Calculated properties

At the hybrid DFT (HSE06) level, the N-Al pair (N_O–Al_Hf) in monoclinic HfO2 (charge +3, spin 1/2, on the O site with 3 Hf at a mean 2.08 Å, about C1 symmetry, nucleus: Hf with 7 O at 2.02 to 2.38 Å, 3.36 Å from the atom with the most spin) (remark: the isotropic part lacks core polarization) shows an isotropic ¹⁷⁷Hf hyperfine coupling a of 6.62 MHz and an axial ¹⁷⁷Hf hyperfine coupling b (A∥ = a + 2b) of 0.84 MHz.